First-principles data

Compound, System, Functional, Mo-B distance (additional bond between the two reactants) [Å], Mo-B Mayer bond order (additional bond between the two reactants), Total Hirshfeld charge on the first reactant's atoms [e], Net spin population on the first reactant's atoms
intermediate complex in the ligand exchange MoF5 + BH3 → MoHF4 + BH2F in the gas phase, "doublet, with both the old and the new bonds", ωB97X-V, 2.54, 0.24, 0.14, 0.98